Within LDA, Al substituting for Si in Zr5Si3 in P-31m (1 in 18) (remark: doubtful: it includes the strain energy of another functional's geometry) is found to have an energy of substitution of 1.38 eV.